First-principles data

## RbCuMn2Cl8 (P-3)
r²SCAN+U+rVV10 results
quadrupole coupling size (Cu): 2.32 MHz
highest NQR line (Cu): 1.16 MHz
field gradient Vzz (Mn): -1.21 ×10²¹ V/m²
field gradient's asymmetry (Mn): 0.00
quadrupole coupling size (Mn): 9.62 MHz
highest NQR line (Mn): 2.89 MHz